rhombohedral RbSe₂Y (space group R3m, #160), keeping the KYSe₂ lattice by GGA-PBEsol → calculated smallest direct gap 2.594 eV
rhombohedral LuS₂Tl (space group R3̄m, #166) by HSE06 hybrid DFT → calculated smallest direct gap 3.229 eV
rhombohedral AlGa₅InSb₇ (space group R3m, #160) by r2SCAN meta-GGA → lowest optical phonon at the zone centre (negative if imaginary) 26.10 cm⁻¹, mean lattice thermal conductivity at 300 K 17.57 W/(m K), lattice thermal conductivity across the c axis at 300 K 19.83 W/(m K), lattice thermal conductivity along the c axis at 300 K 13.04 W/(m K), mean lattice thermal conductivity at 300 K with a single isotope of each element 17.84 W/(m K)
tetragonal Cs₂I₄Se (space group I4/mmm, #139) by optB88-vdW → lowest optical phonon at the zone centre (negative if imaginary) 11.59 cm⁻¹
orthorhombic B₂FeMn (space group Amm2, #38) by DFT-LDA → energy of formation -0.51 eV per atom
ilmenite-type LiNbO3 (space group R-3), +2% biaxial strain in the (11-20) plane by PBEsol+DMFT → largest lasting moment of a d shell in the paramagnet 0.000 μB, largest instantaneous moment of a d shell 1.366 μB
antifluorite dicalcium stannide by DD-RSH-CAM → calculated smallest direct gap 1.142 eV [lab value: Ca2Sn (Pnma): band gap 0.9 eV (298 K, from conductivity slope or optical absorption edge, not stated which)]
monoclinic BiLaNa₂S₄ (space group P2/m, #10) by HSE06 hybrid DFT → hole mass (harmonic mean over directions) 0.542 m_e